{"compound": "ordered Mg0.25Zn0.75Se", "space_group": "P-43m", "system": "Ga substitutional on Zn (Ga(Zn)), alloy with an ordered atomic arrangement", "method": "DFT-r2SCAN", "remark": "this charge state isn't settled", "distance between Ga and its nearest neighbor Se in the 0 charge state [Å]": 2.61, "Ga displacement from the ideal lattice site, charge state 0 [Å]": 0.02}